Simulation summary

IrCo6Ni5 (Immm), (001) surface, 5.2 Å film / PBEsol+DMFT / largest lasting moment of a d shell in the paramagnet: 1.692 μB / largest instantaneous moment of a d shell: 1.906 μB
Zr2Co2Al (Immm) / PBEsol+DMFT / largest lasting moment of a d shell in the paramagnet: 0.120 μB / largest instantaneous moment of a d shell: 1.430 μB / mass enhancement of the quasiparticles: 1.152
GeMn6Nb4Si (P-3m1, #164) / PBEsol+DMFT / largest lasting moment of a d shell in the paramagnet: 1.206 μB / largest instantaneous moment of a d shell: 2.311 μB / mass enhancement of the quasiparticles: 2.441
VAu6Ag (P4/mmm) / PBEsol+DMFT / largest lasting moment of a d shell in the paramagnet: 3.254 μB / largest instantaneous moment of a d shell: 3.426 μB
AsNiPt5 (Pmmm, #47) / PBEsol+DMFT / largest lasting moment of a d shell in the paramagnet: 0.598 μB / largest instantaneous moment of a d shell: 1.071 μB
F6HfTi (Fm-3m, #225), point defect Cl(F), 1 in 24 / PBEsol+DMFT / largest lasting moment of a d shell in the paramagnet: 1.973 μB / largest instantaneous moment of a d shell: 2.014 μB
CrCu4Se4 (I-42m, #121) / PBEsol+DMFT / largest lasting moment of a d shell in the paramagnet: 2.863 μB / largest instantaneous moment of a d shell: 3.333 μB
CrInPt6 (P4/mmm, #123), point defect Cr(Pt)⁰ (next to 4 Cr and 8 Pt), 32-atom cell / PBEsol+DMFT / largest lasting moment of a d shell in the paramagnet: 3.085 μB / largest instantaneous moment of a d shell: 3.440 μB
AgFe2S3 (Cmce, #64) / PBEsol+DMFT / largest lasting moment of a d shell in the paramagnet: 0.746 μB / largest instantaneous moment of a d shell: 1.997 μB
CuGaMn4Se8 (I-4m2, #119), point defect Ga(Mn)⁰, 28-atom cell / PBEsol+DMFT / largest lasting moment of a d shell in the paramagnet: 3.979 μB / largest instantaneous moment of a d shell: 4.096 μB
clinopyroxene GeMgO3 (C2/c, #15), point defect Mo(Ge), 1 in 8 / PBEsol+DMFT / largest lasting moment of a d shell in the paramagnet: 1.788 μB / largest instantaneous moment of a d shell: 2.141 μB
BCaGe2Ru2 (P4/mmm, #123), point defect Ca(Ru)⁰, 24-atom cell / PBEsol+DMFT / largest lasting moment of a d shell in the paramagnet: 0.065 μB / largest instantaneous moment of a d shell: 1.446 μB
CoFeGaNi (I-4m2, #119), point defect Au(Co), 1 in 8 / PBEsol+DMFT / largest lasting moment of a d shell in the paramagnet: 2.373 μB / largest instantaneous moment of a d shell: 2.626 μB
Co3Ni4 (I4/mmm, #139), point defect Ag(Ni) (site 2 of 2), 12.5% Ag / PBEsol+DMFT / largest lasting moment of a d shell in the paramagnet: 1.313 μB / largest instantaneous moment of a d shell: 1.760 μB
NiV2S4 (C2/m) / PBEsol+DMFT / largest lasting moment of a d shell in the paramagnet: 0.398 μB / largest instantaneous moment of a d shell: 1.852 μB / mass enhancement of the quasiparticles: 1.477
Sc2FeSi2 (C2/m), (010) surface, 5.9 Å film / PBEsol+DMFT / largest lasting moment of a d shell in the paramagnet: 1.640 μB / largest instantaneous moment of a d shell: 2.198 μB